Simulation summary

1. PbSnSe₂ (#129), (100) surface plane, t_film = 8.7 Å: PBE0@PBE IP 5.1 eV
2. 3C-Ag, (111) surface plane, t_film = 7.2 Å: SCC-DFTB (tight binding) surface energy per unit area 1.1 J m-2 [expt.: Ag (Fm-3m): mean surface energy = 1.12 J/m² (solid at melting point)]
3. BaSnS₂ (#14): HSE06@PBE theoretical largest eigenvalue gap in the neighborhood of the Fermi level 2.197 eV, theoretical HOMO-LUMO gap 2.197 eV [expt.: band gap = 2.4 eV (monoclinic)]
4. Bi₃SbTe₆ (#8), 2D slab, 2-layer stack: LDA electron effective mass 0.08 m_0
5. tetrataenite (NiFe), (101) surface plane, t_film = 10.3 Å: GGA-PBE density of states within about 0.2 eV of the Fermi energy 0.880 states/eV per atom, spin polarisation in the vicinity of the Fermi level -61.86 %, largest single-site spin moment (m_max) 2.796 μB
6. Sn₂AsBr (#31): HSE theoretical lowest direct bandgap 1.175 eV
7. PtCu₅ (#65): MACE-MPA-0 (machine-learned potential) bulk modulus K 147 GPa
8. Au₂O₃ (#43), Cl_O center (2-fold site), 1 out of 18: TPSS theoretical largest eigenvalue gap in the neighborhood of the Fermi level 0.739 eV, theoretical HOMO-LUMO gap 0.000 eV
9. Nb₂Cr₂CN (#99), (110) surface plane, t_film = 4.3 Å: GGA-PBEsol (remark: doubtful) avg. NN distance r_NN 2.029 angstrom, slab thickness d between the centres of the outermost atoms 2.505 angstrom, shortest interatomic contact 1.963 angstrom
10. Li₃Ga₂ (#166), Cᵢ× center, supercell of 35 atoms: PW91 density of states within about 0.4 eV of the Fermi energy 0.208 states/eV per atom
11. CoAl₆ (#139): GGA-PBEsol formation enthalpy -0.2 eV atom⁻¹
12. Ta₃Ni₂Si (#227): GGA-PBEsol density of states within about 0.4 eV of the Fermi energy 0.835 states/eV per atom
13. Nb2WMoS8 (Cm), sheet, 1 layer: vdW-DF2 (remark: doubtful: it includes the strain energy of another functional's geometry) formation enthalpy -0.9 eV atom⁻¹
14. HfTiO₄ (#119), Hᵢ× center, supercell of 30 atoms: GGA-PBE maximum change in position of a host atom 0.101 angstrom
15. Sc2InAl2N5 (R-3m), neutral In vacancy, 40-atom cell: GGA-PBEsol (remark: doubtful) total spin moment per cell 1.068 μB
16. Be₃ZnSTeSe₂ (#8), (010) surface plane, t_film = 3.8 Å: HSE06@PBE theoretical energy gap 2.6 eV